Calculated properties

Within ωB97M-V/SMD//B3LYP-D4, the reaction of H3O⁺(aq) with the SiO2 model cluster Si(OH)3-OSi(OH)F2 that hydrolyzes the Si–O bond (3 additional explicit water molecules, 1 M etchant, associative mechanism) (remark: this method missed its lab check; probably too high, as the hydronium must stay beside the bond) is found to have a Gibbs energy of the reactant complex relative to the separated reactants (25 °C) of 25.1 kJ/mol, a Gibbs energy of the first intermediate relative to the separated reactants (adduct, 25 °C) of 66.1 kJ/mol, a Gibbs energy of the second intermediate relative to the separated reactants (adduct, 25 °C) of 85.8 kJ/mol and a Gibbs energy of the product complex relative to the separated reactants (25 °C) of 44.2 kJ/mol.
Within r2SCAN+rVV10, the reaction O-H* + RuO4 → O-RuO3(OH)* at a full inhibitor layer of pivalic acid (bound by tBuCOOH + OH* → C5H9O2* + H2O; 2.8 per nm²), less one molecule per cell, on amorphous SiO2 with 4.1 OH per nm² (1.45 nm² cell) (remark: one patch of a glass that a learned potential made; the slab has a lower form) is found to have a reacting H-O distance at the transition state (shorter of two) of 1.10 Å, a reacting H-O distance at the transition state (longer of two) of 1.34 Å and a reacting Ru-O distance at the transition state of 2.26 Å.